Calculated properties

H solute at a symmetric Σ11 (113)/[11̄0] tilt boundary in BCC Mo, solute coverage 1.01 atoms/nm² | r²SCAN (remark: this method missed its lab check) | solute segregation energy from its most stable site in bulk Mo to the most favourable segregation site (negative for exothermic segregation) -0.93 eV